Compound  Symmetry  Case  Method  Average distance between the defect H atom and 4 neighboring Y atoms [Å]
cubic Y2O3  Ia-3  Zr on Y's site next to interstitial H, charge 0, C1 symmetry  RPBE at r2SCAN's lattice  2.312